First-principles data

- PdTiO4 in Cmmm, (130) surface: DFT-r2SCAN E_surf 1.43 J/m^2
- TcRh₄O₈ in R3̄m: DFT-r2SCAN (remark: the magnetic order is undecided) magnetization M 0.34 μB/atom
- (211) Heusler GaVNi₂ surface, without spin polarization: DFT-r2SCAN work function 4.44 eV
- (101) TiCaN₂ surface in Pmmn: DFT-r2SCAN E_surf 1.28 J/m^2
- Fe₃Ni₃La₅O₁₈ in Cm: r2SCAN+U maximum on-site magnetic moment 3.38 μ_B, J_s 0.52 T, abs(P(E_F)) 100 %, min(E_non-FM) − E_FM 35 meV per magnetic atom
- Nb₂ScZnN₅ in C2/m: DFT-r2SCAN theoretical band gap 1.46 eV
- AlMn₃Ti₂ in P6₃/mmc: DFT-PBEsol V/N 12.8 Å³/atom
- YCoB₂O₆ in P3̄1c: r2SCAN+U theoretical min. direct gap 3.01 eV
- Sr3Sc3Sb4 in P2/m: DFT-r2SCAN magnetization M 0.03 μB/atom
- Be₂MgH₆ in P2₁: DFT-r2SCAN E_form -0.14 eV/atom
- Ta₄Fe₆O₁₉ in P3̄1m: DFT-r2SCAN signed distance to the hull of all other phases (positive above) 164 meV/atom
- BiSeO₂ in P1̄: r2SCAN+rVV10 E_form -1.01 eV/atom
- Cd₅TiK in P4/nmm: DFT-r2SCAN density 6.24 g/cm³, signed distance to the hull of all other phases (positive above) 98 meV/atom, cohesion energy 1.57 eV/atom, total density of states (TDOS) at E_F 0.59 per eV per atom
- VTi₂Ba₃N₆ in P4/nmm: DFT-r2SCAN density 5.64 g/cm³, signed distance to the hull of all other phases (positive above) 78 meV/atom, cohesion energy 5.48 eV/atom, total density of states (TDOS) at E_F 0.10 per eV per atom
- La4Ti2ReO12 in R-3: r2SCAN+U magnetization M 0.00 μB/atom
- Mn₂B₅ in P6₃/mmc: DFT-r2SCAN bulk modulus B_0 295 GPa
- LiNbO3-type TiMnO₃: r2SCAN+U E_form -2.80 eV/atom [experiment: TiMnO3 (R-3): formation enthalpy -1354 kJ/mol (298 K)]
- Ge₂MoO₆ in Pbcn: DFT-r2SCAN E_form -1.86 eV/atom
- CuMnC₂O₆ in P1̄, transition: Curie: HSE06 fit to orders, Monte Carlo Curie point from an HSE06 fit to magnetic orderings 39 K
- (321) Hf₃P₄ surface in I4̄3d: DFT-r2SCAN E_surf 1.13 J/m^2
- RuAu₂Se₃ in C2/m: r2SCAN+rVV10 E_form -0.06 eV/atom
- AgAsSe3 in P21/c: r2SCAN+rVV10 magnetization M 0.00 μB/atom
- KClF₆ in R3̄: diffusion Monte Carlo on cohesion (with LDA's fixed nodes, against r2SCAN) ΔE_coh (DMC − DFT) -0.27 eV/atom
- (105) Mn₂MgLa₂P₂N₂ surface in I4/mmm: DFT-r2SCAN E_surf 0.90 J/m^2
- MoTa₂N₅ in P1̄: DFT-r2SCAN density 8.73 g/cm³, signed distance to the hull of all other phases (positive above) 200 meV/atom, cohesion energy 6.50 eV/atom, total density of states (TDOS) at E_F 0.29 per eV per atom
- Zn₃Hg₂O₅ in P2₁: r2SCAN+rVV10 V/N 13.2 Å³/atom
- Mo₃Te₅ in Cm: r2SCAN+rVV10 (remark: the magnetic order is undecided) magnetization M 0.05 μB/atom
- scheelite YPO₄: DFT-r2SCAN modulus of rigidity (G) 76 GPa, Young's modulus E 198 GPa
- PdNi₄ in I4/mmm: r2SCAN+rVV10 E_form 0.04 eV/atom
- epidote (Ca₂FeAl₂Si₃O₁₃H): r2SCAN+U maximum on-site magnetic moment 3.94 μ_B, J_s 0.00 T, min(E_non-FM) − E_FM -9 meV per magnetic atom
- TaIrRuSe₆ in C2/m: r2SCAN+rVV10 V/N 21.6 Å³/atom
- Gd2VO5 in P21/c: r2SCAN+U V/N 11.8 Å³/atom